{"formula": "Al2La", "sg": "Fd-3m", "case": "jump of one host La atom into a neighboring La vacancy, jump vector (0.25, 0.25, 0.25) in fractional coordinates, jump length 3.52 Å", "xc": "DFT-PBEsol", "remark": "not checked against measurements", "activation barrier for the jump [eV]": 0.70}
{"formula": "NiAl", "sg": "Pm-3m", "case": "jump of one host Ni atom into a neighboring Ni vacancy, 2.86 Å jump with fractional vector 1, 0, 0", "xc": "RPBE", "remark": "not checked against measurements", "activation barrier for the jump [eV]": 2.42}
{"formula": "W", "sg": "Im-3m", "case": "jump of one solute Rh atom into a neighboring W vacancy, jump vector (0.5, 0.5, 0.5) in fractional coordinates, jump length 2.74 Å", "xc": "DFT (r2SCAN)", "remark": "not checked against measurements", "activation barrier for the jump [eV]": 1.16}
{"formula": "TiAl", "sg": "P4/mmm", "case": "jump of one host Ti atom into a neighboring Ti vacancy, jump vector (1, 0, 0) in fractional coordinates, jump length 2.81 Å", "xc": "DFT-PBEsol", "remark": "not checked against measurements; not relaxed in its magnetic state", "activation barrier for the jump [eV]": 1.12}
{"formula": "Al3Zr", "sg": "I4/mmm", "case": "jump of one host Al atom into a neighboring Al vacancy, Al(4c) → Al(4c) jump between equivalent sites, d = 2.83 Å, fractional displacement (-0.5, -0.5, 0), D0_23 structure", "xc": "DFT (r2SCAN)", "remark": "not checked against measurements", "activation barrier for the jump [eV]": 0.86}
{"formula": "Ru", "sg": "P63/mmc", "case": "jump of one solute V atom into a neighboring Ru vacancy, jump vector (0.33, 0.67, 0.5) in fractional coordinates, jump length 2.64 Å", "xc": "DFT-PBEsol", "remark": "not checked against measurements", "activation barrier for the jump [eV]": 1.20}
{"formula": "Al", "sg": "Fm-3m", "case": "jump of one solute Mg atom into a neighboring Al vacancy, jump vector (0, 0.5, 0.5) in fractional coordinates, jump length 2.83 Å", "xc": "DFT (r2SCAN)", "remark": "not checked against measurements", "activation barrier for the jump [eV]": 0.57}
{"formula": "Rh2Si", "sg": "Pnma", "case": "jump of one host Rh atom into a neighboring Rh vacancy, Rh(4c) → Rh(4c), d = 2.77 Å, jump vector (0.32, -0.5, 0.13) in units of a, b, c, nearest neighbor Si at 2.47 Å from the initial site and 2.39 Å from the final site", "xc": "RPBE", "remark": "not checked against measurements", "activation barrier for the jump [eV]": 0.81, "reverse migration barrier [eV]": 0.84}
{"formula": "Au", "sg": "Fm-3m", "case": "jump of one host Au atom into a neighboring Au vacancy, jump vector (0, 0.5, 0.5) in fractional coordinates, jump length 2.92 Å", "xc": "RPBE", "remark": "not checked against measurements", "activation barrier for the jump [eV]": 0.47}
{"formula": "Ag", "sg": "Fm-3m", "case": "jump of one solute Al atom into a neighboring Ag vacancy, jump vector (0, 0.5, 0.5) in fractional coordinates, jump length 2.9 Å", "xc": "RPBE", "remark": "not checked against measurements", "activation barrier for the jump [eV]": 0.42}
{"formula": "W5Si3", "sg": "I4/mcm", "case": "jump of one host Si atom into a neighboring Si vacancy, Si(4a) → equivalent Si(4a), jump distance 2.47 Å, fractional vector (0, 0, -0.5)", "xc": "RPBE", "remark": "not checked against measurements", "activation barrier for the jump [eV]": 1.04}
{"formula": "Ir", "sg": "Fm-3m", "case": "jump of one solute Si atom into a neighboring Ir vacancy, 2.72 Å jump with fractional vector 0, 0.5, 0.5", "xc": "RPBE", "remark": "not checked against measurements", "activation barrier for the jump [eV]": 0.16}
{"formula": "Cu3Al", "sg": "Pmmn", "case": "jump of one host Cu atom into a neighboring Cu vacancy, 2.56 Å jump with fractional vector 0, 0.5, 0, from the 4e Cu site to an equivalent one, with the a axis shorter than b", "xc": "DFT (r2SCAN)", "remark": "not checked against measurements", "activation barrier for the jump [eV]": 0.74}
{"formula": "Rh", "sg": "Fm-3m", "case": "jump of one solute Mn atom into a neighboring Rh vacancy, jump vector (0, 0.5, 0.5) in fractional coordinates, jump length 2.69 Å", "xc": "DFT-PBEsol", "remark": "not checked against measurements", "activation barrier for the jump [eV]": 1.18}
{"formula": "IrSi", "sg": "Pnma", "case": "jump of one host Si atom into a neighboring Si vacancy, jump vector (0, -1, 0) in fractional coordinates, jump length 3.27 Å", "xc": "DFT-PBEsol", "remark": "not checked against measurements; the crystal distorts easily, so it may depend on the cell; may depend on the cell's size; the jump passes through an intermediate minimum", "activation barrier for the jump [eV]": 1.38}
{"formula": "Mo", "sg": "Im-3m", "case": "jump of one solute Sb atom into a neighboring Mo vacancy, jump vector (0.5, 0.5, 0.5) in fractional coordinates, jump length 2.73 Å", "xc": "DFT-PBEsol", "remark": "not checked against measurements", "activation barrier for the jump [eV]": 0.54}
{"formula": "Pt2Si", "sg": "I4/mmm", "case": "jump of one host Si atom into a neighboring Si vacancy, 3.95 Å jump with fractional vector -1, 0, 0", "xc": "RPBE", "remark": "not checked against measurements; the jump passes through an intermediate minimum", "activation barrier for the jump [eV]": 2.67}
{"formula": "Cu", "sg": "Fm-3m", "case": "jump of one solute Si atom into a neighboring Cu vacancy, jump vector (0, 0.5, 0.5) in fractional coordinates, jump length 2.53 Å", "xc": "DFT (r2SCAN)", "remark": "not checked against measurements", "activation barrier for the jump [eV]": 0.74}
{"formula": "CuAl", "sg": "C2/m", "case": "jump of one host Al atom into a neighboring Al vacancy, jump distance 2.9 Å, (Δx, Δy, Δz) = (0.25, 0, 0.01) fractional, symmetry-equivalent Al 4i start and end sites, dNN(Al-Cu) = 2.50 Å, lattice angle β = 125°", "xc": "DFT-PBEsol", "remark": "not checked against measurements", "activation barrier for the jump [eV]": 0.76}
{"formula": "LiAl", "sg": "Fd-3m", "case": "jump of one host Li atom into a neighboring Li vacancy, jump vector (-0.25, 0.25, 0.25) in fractional coordinates, jump length 2.75 Å", "xc": "DFT-PBEsol", "remark": "not checked against measurements", "activation barrier for the jump [eV]": 0.12}
{"formula": "ScSi", "sg": "Cmcm", "case": "jump of one host Sc atom into a neighboring Sc vacancy, jump vector (0, 0.28, -0.5) in fractional coordinates, jump length 3.31 Å", "xc": "RPBE", "remark": "not checked against measurements", "activation barrier for the jump [eV]": 2.67}
{"formula": "Al3Ni", "sg": "Pnma", "case": "jump of one host Ni atom into a neighboring Ni vacancy, jump vector (0.5, 0, -0.39) in fractional coordinates, jump length 3.77 Å", "xc": "RPBE", "remark": "not checked against measurements; the jump passes through an intermediate minimum", "activation barrier for the jump [eV]": 2.71}
{"formula": "Nb", "sg": "Im-3m", "case": "jump of one solute Ti atom into a neighboring Nb vacancy, jump vector (0.5, 0.5, 0.5) in fractional coordinates, jump length 2.86 Å", "xc": "RPBE", "remark": "not checked against measurements", "activation barrier for the jump [eV]": 0.52}
{"formula": "ZrAl", "sg": "Cmcm", "case": "jump of one host Zr atom into a neighboring Zr vacancy, jump vector (1, 0, 0) in fractional coordinates, jump length 3.37 Å", "xc": "RPBE", "remark": "not checked against measurements", "activation barrier for the jump [eV]": 2.29}
{"formula": "Ta", "sg": "Im-3m", "case": "jump of one solute Ga atom into a neighboring Ta vacancy, jump vector (0.5, 0.5, 0.5) in fractional coordinates, jump length 2.86 Å", "xc": "DFT (r2SCAN)", "remark": "not checked against measurements", "activation barrier for the jump [eV]": 0.59}
{"formula": "NbSi2", "sg": "P6222", "case": "jump of one host Nb atom into a neighboring Nb vacancy, jump vector (0.5, 0, -0.33) in fractional coordinates, jump length 3.25 Å", "xc": "RPBE", "remark": "not checked against measurements", "activation barrier for the jump [eV]": 4.53}
{"formula": "LuSi", "sg": "Cmcm", "case": "jump of one host Si atom into a neighboring Si vacancy, jump vector (0, 0.16, -0.5) in fractional coordinates, jump length 2.47 Å", "xc": "DFT (r2SCAN)", "remark": "not checked against measurements", "activation barrier for the jump [eV]": 0.83}
{"formula": "ZrSi", "sg": "Cmcm", "case": "jump of one host Si atom into a neighboring Si vacancy, jump vector (0, -0.16, -0.5) in fractional coordinates, jump length 2.44 Å", "xc": "DFT (r2SCAN)", "remark": "not checked against measurements", "activation barrier for the jump [eV]": 0.78}
{"formula": "Al3Y", "sg": "P63/mmc", "case": "jump of one host Al atom into a neighboring Al vacancy, jump vector (-0.43, -0.43, 0) in fractional coordinates, jump length 2.74 Å", "xc": "DFT (r2SCAN)", "remark": "not checked against measurements", "activation barrier for the jump [eV]": 0.50}
{"formula": "TiSi", "sg": "Pnma", "case": "jump of one host Si atom into a neighboring Si vacancy, jump vector (-0.09, 0.5, 0.29) in fractional coordinates, jump length 2.39 Å", "xc": "DFT-PBEsol", "remark": "not checked against measurements", "activation barrier for the jump [eV]": 0.68}
{"formula": "Ru2Al3", "sg": "I4/mmm", "case": "jump of one host Ru atom into a neighboring Ru vacancy, jump vector (0, -1, 0) in fractional coordinates, jump length 3.08 Å", "xc": "DFT-PBEsol", "remark": "not checked against measurements", "activation barrier for the jump [eV]": 3.06}
{"formula": "IrAl", "sg": "Pm-3m", "case": "jump of one host Ir atom into a neighboring Ir vacancy, jump vector (1, 0, 0) in fractional coordinates, jump length 2.99 Å", "xc": "RPBE", "remark": "not checked against measurements", "activation barrier for the jump [eV]": 4.47}